First-principles data

Crystal; Symmetry; Case; Theory; Density of states N(E) averaged over approximately E_F ± 0.2 eV [states/eV per atom]
V2Mo13; P-1; (100) surface, 10.2 Å film; HSE06; 0.494